{"compound": "NiOsCl6", "space_group": "C2, monoclinic", "method": "PBE+D3(BJ)", "⟨d_NN⟩ (Os site, 6-fold coordination) [angstrom]": 2.336}